Calculations on LiLaS2 (space group R-3m) with r²SCAN+rVV10 yield a density of 3.81 g/cc and a cohesive energy of 5.09 eV atom⁻¹.
With HSE06, we obtain for CdBeTe2 (space group Pna21) a calculated smallest valence-to-conduction band separation at the same k-point of 2.68 eV.